Calculated properties

When MnSb (P63/mmc) is measured, the saturation moment per atom is 1.75 μB. DFT-PBE predicts that hexagonal manganese monoantimonide has a magnetic moment per atom of 1.6 μ_B/atom.
DFT-PBEsol gives the (001) surface of B20 MnSi [P213] (6.7 Å film) a magnetic moment per atom of 0.9 μ_B/atom.
DFT-HSE06 predicts that a (010) film of HfVO4 (about 13 Å thick ({110} on the underlying tetragonal axes), with Se for the outermost O) has a magnetic moment per atom of 0.2 μ_B/atom.
DFT (LDA) gives the (10-10) facet of rhombohedral NiPt [R-3m] (t_film = 3.8 Å) (remark: doubtful) a magnetic moment per atom of 0.4 μ_B/atom.